DFT results

Formula & Space group & System & Method & Remark & Result \\
\hline
a-GaZnO (Ga:Zn = 1:2) & - & Zn atom (bonded to 5 O at 1.99 to 2.13 Å), pristine, quenched model 1 & HSE06 on r2SCAN geometries & such values missed their lab check; a learned potential made the glass & electric quadrupole interaction constant C_Q(⁶⁷Zn) 14.0 MHz \\
amorphous In-Ga-Zn oxide (In:Ga:Zn = 1:1:4) & - & O atom (neighbours Ga at 1.80 Å (which has 4 O), Zn at 1.96 Å (4 O), In at 2.16 Å (5 O); 2.72 Å from the defect) at interstitial H (charge -1; as H on metal; nearest metals Zn at 1.6 Å, Zn at 1.9 Å, Zn at 2.6 Å, Zn at 2.8 Å and Zn at 2.9 Å) & r2SCAN meta-GGA & not checked against measurements; a learned potential made the glass; usually not the lowest form at this charge; includes a lasting rearrangement of the glass; without the cell's charged background, about 0.2 eV higher per unit of positive charge; with the core hole its sign may differ & initial-state O 1s core-level binding energy shift relative to the O average in the defect-free film -0.25 eV; O 1s binding energy shift in the initial-state approximation, relative to the same atom without the defect -0.63 eV \\
LaCo$_{2}$B$_{2}$ (lanthanum cobalt boride) & #139 & after r2SCAN structural relaxation & HSE06 hybrid DFT & - & mean Fermi velocity v$_{F}$ 5.66 ×10⁵ m/s \\
bare Cu(111) surface & - & one impact of a neutral 50 eV Ar atom, incident perpendicular to a 0 K slab, targeted 0.1 Å from the uppermost Cu atom, undeflected path passing 0.10 Å from a top Cu atom and 1.36 Å from one 2.1 Å below the top & r2SCAN molecular dynamics & not checked against measurements; a longer run might end differently; one trajectory, not a mean & number of the slab's bonds left broken (between the atoms that remain, after relaxing) 11; number of new bonds in the slab (between the atoms that remain, after relaxing) 11 \\
gas-phase dissociative ionization e⁻ + APTES → CH3CH2OSi(CH2CH2CH2)(OCH2CH3)2 + NH2⁺ + 2 e⁻ & - & parent molecule: (3-aminopropyl)triethoxysilane & B2GP-PLYP-D3(BJ)//ωB97X-D3(BJ) & not checked against measurements & 0 K thermochemical limit for the reaction 14.62 eV \\
Si-terminated C54-TiSi$_{2}$(111) slab with one Ir-for-Si substitution in its top atomic layer & - & lattice parameters a < b < c & r2SCAN+rVV10 on rescaled rev-vdW-DF2 geometries & the same calculation in rev-vdW-DF2 missed its lab check on pure metals; the clean surface is partly reconstructed & reaction energy ΔE for host + Ir(s) → Ir-substituted host + Si(s) 0.73 eV; segregation energy ΔE$_{seg}$ referenced to a like site 4.4 Å beneath the surface (negative values favour this site) 0.23 eV \\
Ru(PF$_{3}$)$_{5}$ (g) + 5 N$_{2}$O (g) = Ru (s) + 5 POF$_{3}$ (g) + 5 N$_{2}$ (g) & - & - & ωB97M-V with measured sublimation enthalpies & this method missed its lab check & enthalpy of reaction at 298 K -17.02 eV \\
gas-phase dissociative ionization e⁻ + BCl3(NHMe2) → BCl2(NHMe2)⁺ + Cl + 2 e⁻ & - & - & r2SCAN-D4//ωB97X-D3(BJ) & not checked against measurements & 0 K thermochemical limit for the reaction 10.16 eV \\
N$_{2}$H$_{4}$* → NH$_{2}$NH* + H* on Mo(110) precovered with 3.6 Br/nm² & - & slab area 1.12 × 10⁻¹⁴ cm² per cell & harmonic transition-state theory on rev-vdW-DF2 & this method missed its lab check on clean surfaces' barriers; any barrier to entering the layer is left out & log10(s$_{r}$) at 300 °C, with s$_{r}$ the reactive sticking coefficient without blocking by the layer 0.0 \\
AlH$_{3}$Cl* → AlH$_{2}$Cl* + H* on Al/Ir-terminated IrAl(110) & - & - & optB88-vdW//rev-vdW-DF2 & this method puts whole depositions too far uphill; a bond is so stretched that an adsorbate may be little more than its pieces & reaction energy with each species adsorbed separately -0.52 eV \\
organosilicate glass (SiCOH) with one methyl group to each Si (modelled as Si22C22O33H66) & - & one triplet O2 molecule, at one cell's lowest site, centred 2.71 Å from the nearest atom of the undisturbed glass, closest contact O to H 2.53 Å & r2SCAN+rVV10 & not checked against measurements; the glass is a bond-switching model; the search can miss sites where the gas takes an electron or reacts & solution energy (relative to the free gas, negative if bound) -0.25 eV; ZPE term in the dissolution energy 0.02 eV \\
(2×1)-reconstructed Si(100) carrying one Cl on every dimer atom & - & etch step Cl(g) → Cl (on the site's own Si), with the surface's Ge-Si (the named bond) parted (the first reaction of Cl• near the Si-Ge back bond of (*Ge)(*Si)SiCl2; once the site has reacted with 1 Cl2; Ge in place of one of the site's Si neighbours), periodic surface cell, 1.18 nm² in area & r2SCAN+rVV10 & includes the strain of a crowded layer; the path was followed in a higher electronic state; without the halogen atom's spin-orbit coupling & change in zero-point energy from the separated reactants to the product 0.05 eV \\